Simulation summary

- Co4GaGe3Sc2 (P-4m2, tetragonal): r2SCAN meta-GGA formation energy -0.37 eV atom⁻¹